DFT results

We ran r2SCAN+DMFT at 600 K with a fixed double counting, paramagnetic on the Mn-Co-Sn compound Mn2CoSn3 (Cmmm, orthorhombic) (double counting: fixed, kelvin: 600) and found that its paramagnet's gap by DMFT is 0.0 eV, its paramagnet's largest lasting local moment along one axis by DMFT is 2.82 μB and its largest instantaneous local moment along one axis by DMFT is 3.16 μB.

We ran r2SCAN+DMFT at 600 K, paramagnetic on FeNbTe3 (P21/m) (double counting: following, kelvin: 600) and found that its paramagnet's gap by DMFT is 0.0 eV and its largest instantaneous local moment along one axis by DMFT is 3.22 μB.

We ran r2SCAN+DMFT at 600 K with a fixed double counting, paramagnetic on CaCu3Ru4O12 (calcium copper ruthenate) (Im-3, cubic) (double counting: fixed, kelvin: 600) and found that its paramagnet's gap by DMFT is 0.0 eV.

We ran r2SCAN+DMFT at 600 K with a fixed double counting, paramagnetic on the Fe-Ga compound Fe5Ga (Cmmm, orthorhombic) (double counting: fixed, kelvin: 600) and found that its paramagnet's gap by DMFT is 0.0 eV, its paramagnet's largest lasting local moment along one axis by DMFT is 2.17 μB and its largest instantaneous local moment along one axis by DMFT is 2.53 μB.